1. HfO2 (Pca21), Si on Hf's site next to Si on Hf's site, charge +1, spin 1/2, about C1 symmetry, nucleus: Hf with 7 O at 2.09 to 2.26 Å, 3.71 Å from the atom with the most spin: HSE (remark: a lower, rearranged state exists; the electron may be partly the host's own; the isotropic part lacks core polarization) principal ¹⁷⁷Hf hyperfine value (smallest in size) -3.76 MHz, principal ¹⁷⁷Hf hyperfine value (middle in size) -4.40 MHz, principal ¹⁷⁷Hf hyperfine value (largest in size) -4.50 MHz